Simulation summary

Compound; Symmetry; Functional; Result
Al2GeS4; C2/m; DFT (r2SCAN); "shear modulus G 40.2 GPa; modulus of elasticity 101 GPa; Poisson coefficient 0.26; density 3.15 g/cm3; bulk modulus under hydrostatic loading 68.4 GPa; Ranganathan–Ostoja-Starzewski anisotropy index 1.1"
Ca3Pd4Al4; I-43m; DFT (r2SCAN); "unscreened plasma energy of the conduction electrons 3.68 eV; energy of the lowest-lying plasmon 11.30 eV; −ε′/ε″ (633 nm) 0.68; percentage of solar radiation absorbed by an opaque slab 36 %; light transmittance τv of a 10 nm layer 35 %; average interband dielectric loss factor ε″ over the 800–2500 nm band 33"
AgAlSiSe4; I-4; r²SCAN+rVV10; electron effective mass m* 0.27 m₀
CeSeS; Immm; DFT (r2SCAN); "zz component of the Se electric-field-gradient tensor in its principal axis system 41.3 ×10²¹ V/m²; EFG asymmetry parameter η at the Se site 0.09; zz component of the S electric-field-gradient tensor in its principal axis system -1.08 ×10²¹ V/m²; EFG asymmetry parameter η at the S site 0.57; magnitude of CQ(S) 1.81 MHz; highest zero-field quadrupole resonance frequency of the S nuclei 0.951 MHz"
Li2InSbS4; P2/m; DFT (r2SCAN); formation enthalpy -0.90 eV/atom
NdNi2Al3; P6/mmm; DFT (r2SCAN); volume 16.3 Å^3/atom
NaTl2TmF6; C2/m; DFT (r2SCAN); "per-atom electron population of the occupied Tl(6s) states 1.9; occupied Tl 6s band center relative to the valence band maximum -1.72 eV; per-atom electron population of the occupied Tl(6p) states 0.4; occupied Tl 6p band center relative to the valence band maximum -2.46 eV; per-atom electron population of the occupied Tm(5d) states 1.1; occupied Tm 5d band center relative to the valence band maximum -3.01 eV"
Pd8SiSb2; C2/m; DFT (r2SCAN); DOS(EF) 0.29 per eV per atom